First-principles data

1. Ruddlesden–Popper Sr₃Ti₂O₇ [I4/mmm]: DD-r²SCANH with spin-orbit coupling calculated band gap 4.08 eV; vs expt.: band gap = 3.2 eV (layered perovskite)
2. rhombohedral SrBi₂Te₄ [R3̄m]: HSE calculated band gap 1.26 eV
3. tetragonal CuGaGeS₄ [I4̄]: HSE calculated band gap 2.76 eV
4. monoclinic TlGd₇Mo₁₂O₄₈ [Cm]: HSE calculated band gap 4.05 eV